Simulation summary

With r2SCAN + Boltzmann transport, we obtain for CaAu2 [Imma] (remark: this method missed its lab check) an electron-phonon resistivity at 373 K along [100] of 12.4 micro-ohm cm, a ρph along the b axis at 373 K of 22.6 micro-ohm cm, a ρph along the c axis at 373 K of 15.4 micro-ohm cm and an average electrical resistivity over crystal directions at 373 K, phonon scattering only of 15.8 micro-ohm cm. With r2SCAN + Boltzmann transport, we obtain for Ni2AuSn4 [R-3m, No. 166] (remark: this method missed its lab check) an electron-phonon resistivity at 373 K along [100] of 10.1 micro-ohm cm, a ρph along the c axis at 373 K of 24.6 micro-ohm cm and an average electrical resistivity over crystal directions at 373 K, phonon scattering only of 12.5 micro-ohm cm.